Calculated properties

With HSE06, we obtain for BaCa3Sb2O (I4mm) an elastic constant C44 of 22.58 GPa, a Poisson's ratio (Hill average) of 0.224, a longitudinal speed of sound in a polycrystal of 4.126 km/s, a transverse speed of sound in a polycrystal of 2.461 km/s and an elastic Debye temperature of 265.4 K. Calculations on K$_6$O$_2$Se (P$\bar{3}$1m, #162) with MACE-MPA-0 (machine-learned potential) yield an elastic constant C44 of 5.01 GPa, a Poisson's ratio (Hill average) of 0.347, a longitudinal speed of sound in a polycrystal of 3.214 km/s, a transverse speed of sound in a polycrystal of 1.556 km/s and an elastic Debye temperature of 162.0 K.